We ran RPBE on rescaled PBEsol geometries on the (112) surface of Ni (Fm-3m) (unreconstructed, vicinal to (111)) (remark: not checked against measurements) and found that its surface energy is 1.96 J m-2. When Ni (Fm-3m) is measured, the mean surface energy is 1.94 J/m² (at melting point, in vacuum, zero creep).
When a T-phase (P42/nmc) HfO₂ (100) film with 8 layers of metal ions and vacuum on both sides (indexed on a 3.6 × 3.6 × 5.2 Å cell, with 1 × (O replaced by 2 F) on each face per 37 Å² cell) is calculated with one-shot HSE06 on r²SCAN+rVV10 orbitals and geometries (remark: not checked against measurements; it may have no barrier to the lower form; only metastable), the surface energy (mean of both faces, relative to the crystal and free HF and H2O at 0 K) is 0.26 J m-2.
We ran one-shot HSE06 on r²SCAN+rVV10 orbitals and geometries on a nonpolar o-phase (Pbcn) Hf₀.₅Zr₀.₅O₂ (111) film with 5 layers of metal ions and vacuum on both sides (indexed on a 4.9 × 5.7 × 5.2 Å cell, Hf and Zr in alternate planes, with 2 × (O replaced by NH) on each face per 48 Å² cell) (remark: not checked against measurements; it may have no barrier to the lower form; only metastable) and found that its surface energy (mean of both faces, relative to the crystal and free NH3 and H2O at 0 K) is 2.07 J m-2 and its relative energy ΔE with the bulk m-phase (P21/c) and isolated NH₃ and H₂O at 0 K as reference states is 706.4 meV per cation.
When the (223) surface of Pt (Fm-3m) (unreconstructed, vicinal to (111)) is calculated with RPBE on rescaled PBEsol geometries (remark: not checked against measurements), the surface energy is 1.38 J m-2. Experimentally, Pt (Fm-3m) has a mean surface energy of 2.28 J/m² (at the melting point).